Crystal & Symmetry & Theory & Result \\
\hline
PdCo2Sn4 & R-3m & DFT (r2SCAN) & lowest optical phonon at the zone centre (negative if imaginary) 91.38 cm⁻¹ \\
Mg$_3$ZnGa$_2$Al$_3$ & P$\bar{6}$2m, No. 189 & DFT (PBEsol) & lowest optical phonon at the zone centre (negative if imaginary) 109.7 cm⁻¹; resistivity from phonons at 300 K (in the basal plane) 13.23 μΩ cm; resistivity from phonons at 300 K (along c) 8.330 μΩ cm; electron-phonon coupling constant λ 0.370; electrons' mean free path at 300 K 12.00 nm \\